Calculated properties

When RuAl (CsCl prototype), Σ5 (310)[001] symmetric tilt GB, Co on Al site (one solute atom per 0.84 nm²) is calculated with r²SCAN (remark: not checked against measurements), the segregation energy at the most stable site, relative to a substitutional site in bulk RuAl (negative = favorable segregation) is -0.24 eV.